Formula, Space group, Method, Mean distance from P to its 3 nearest neighbours [Å], Mean distance from As to its 3 nearest neighbours [Å]
ordered Rb0.5Cs0.5ZnAs0.75P0.25, #8, HSE06 hybrid DFT, 2.404, 2.459
Sn6As5P, #8, r2SCAN+rVV10, 2.561, 2.652